Formula & Space group & expt. & Theory & Result \\
\hline
Sc$_{5}$Tl$_{4}$ & P6$_{3}$/mcm, hexagonal & - & r²SCAN & calculated density 8.24 g/cc; energy above the convex hull of competing phases 2 meV atom⁻¹; cohesive energy 3.53 eV atom⁻¹; N(E$_{F}$) 0.65 per eV per atom \\
Sr2NiMoO6 & I4/m & - & r2SCAN+U & calculated density 5.80 g/cc; energy above the convex hull of competing phases -21 meV atom⁻¹ \\
HgAl$_{2}$S$_{4}$ & I$\bar{4}$, tetragonal & density = 4.11 g/cm³ (tetragonal, chalcopyrite type, X-ray density) & r²SCAN & calculated density 3.99 g/cc; energy above the convex hull of competing phases -31 meV atom⁻¹; cohesive energy 3.77 eV atom⁻¹ \\
YSe3 & Cmcm & - & rev-vdW-DF2 & calculated density 5.83 g/cc; energy above the convex hull of competing phases -8 meV atom⁻¹; N(E$_{F}$) 0.202 per eV per atom \\
CdGa$_{4}$Sb$_{4}$S & R3m, rhombohedral & - & r²SCAN & calculated density 5.36 g/cc; energy above the convex hull of competing phases 8 meV atom⁻¹; cohesive energy 2.90 eV atom⁻¹ \\
MgZn$_{2}$S$_{3}$ & Cmc2$_{1}$, orthorhombic & - & r²SCAN & calculated density 3.38 g/cc; energy above the convex hull of competing phases 16 meV atom⁻¹; cohesive energy 3.44 eV atom⁻¹ \\
PtSi$_{2}$ & Pnnm, orthorhombic & - & r²SCAN & calculated density 8.70 g/cc; energy above the convex hull of competing phases 42 meV atom⁻¹; cohesive energy 5.42 eV atom⁻¹; N(E$_{F}$) 0.33 per eV per atom \\
FeB2 & Pnma & - & r²SCAN & calculated density 6.07 g/cc; energy above the convex hull of competing phases 40 meV atom⁻¹; cohesive energy 5.80 eV atom⁻¹ \\
Ni$_{5}$SnSe$_{2}$ & I4/mmm, tetragonal & - & r²SCAN & calculated density 7.49 g/cc; energy above the convex hull of competing phases -29 meV atom⁻¹; cohesive energy 4.22 eV atom⁻¹; N(E$_{F}$) 0.42 per eV per atom \\
MgTaOs2 & Fm-3m & - & r²SCAN & calculated density 15.89 g/cc; energy above the convex hull of competing phases 82 meV atom⁻¹; cohesive energy 6.71 eV atom⁻¹; N(E$_{F}$) 0.75 per eV per atom \\
ScZr$_{2}$Bi & I$\bar{4}$, tetragonal & - & r²SCAN & calculated density 7.44 g/cc; energy above the convex hull of competing phases 67 meV atom⁻¹; cohesive energy 4.81 eV atom⁻¹; N(E$_{F}$) 0.84 per eV per atom \\
Al$_{2}$S$_{3}$ & I4$_{1}$/amd, tetragonal & Al2S3 (wurtzite, P63mc): density = 2.55 g/cm³ & HSE06 & calculated density 2.69 g/cc; energy above the convex hull of competing phases -66 meV atom⁻¹ \\
CsMgI$_{3}$ & P6$_{3}$/mmc, hexagonal & - & r2SCAN+rVV10 & calculated density 4.45 g/cc; energy above the convex hull of competing phases -16 meV atom⁻¹; cohesive energy 2.85 eV atom⁻¹ \\
HfTiInN & P-3m1 & - & r²SCAN & calculated density 9.46 g/cc; energy above the convex hull of competing phases 15 meV atom⁻¹; cohesive energy 5.72 eV atom⁻¹; N(E$_{F}$) 0.41 per eV per atom \\
ordered Ga$_{0.5}$Al$_{0.5}$P & P$\bar{4}$m2, tetragonal & - & r²SCAN & calculated density 3.23 g/cc; energy above the convex hull of competing phases 4 meV atom⁻¹; cohesive energy 3.93 eV atom⁻¹ \\
ZrMoGe & Pnma, orthorhombic & - & r²SCAN & calculated density 8.23 g/cc; energy above the convex hull of competing phases -31 meV atom⁻¹; cohesive energy 5.72 eV atom⁻¹; N(E$_{F}$) 0.40 per eV per atom \\
BaZn2O3 & Immm & - & r²SCAN & calculated density 6.57 g/cc; energy above the convex hull of competing phases 23 meV atom⁻¹; cohesive energy 4.26 eV atom⁻¹ \\
Zr$_{2}$InC MAX phase & - & density = 7.1 g/cm³ & r²SCAN & calculated density 6.98 g/cc; energy above the convex hull of competing phases -37 meV atom⁻¹; cohesive energy 6.17 eV atom⁻¹; N(E$_{F}$) 0.26 per eV per atom \\
ordered CaSe$_{0.75}$S$_{0.25}$ & R3m, rhombohedral & - & r2SCAN+rVV10 & calculated density 2.64 g/cc; energy above the convex hull of competing phases 355 meV atom⁻¹; cohesive energy 4.52 eV atom⁻¹ \\
CdAs$_{2}$ & Pna2$_{1}$, orthorhombic & CdAs2 (I4122): density = 5.8 g/cm³ (directly measured) & r²SCAN & calculated density 5.29 g/cc; energy above the convex hull of competing phases 6 meV atom⁻¹; cohesive energy 2.41 eV atom⁻¹ \\
Zn(N$_{3}$)$_{2}$ & P2$_{1}$/c, monoclinic & - & r2SCAN+rVV10 & calculated density 2.66 g/cc; energy above the convex hull of competing phases 405 meV atom⁻¹; cohesive energy 4.00 eV atom⁻¹ \\
stannite-type copper zinc germanium sulfide & - & density = 4.354 g/cm³ (stannite, 300 K, X-ray) & r²SCAN & calculated density 4.41 g/cc; energy above the convex hull of competing phases -1 meV atom⁻¹; cohesive energy 3.68 eV atom⁻¹ \\
AlCr$_{4}$S$_{8}$ & F$\bar{4}$3m, cubic & - & r²SCAN & calculated density 3.39 g/cc; energy above the convex hull of competing phases 21 meV atom⁻¹; cohesive energy 4.20 eV atom⁻¹; N(E$_{F}$) 0.70 per eV per atom \\
MnInAlS4 & Pnma & - & r²SCAN & calculated density 3.68 g/cc; energy above the convex hull of competing phases 17 meV atom⁻¹; cohesive energy 4.05 eV atom⁻¹ \\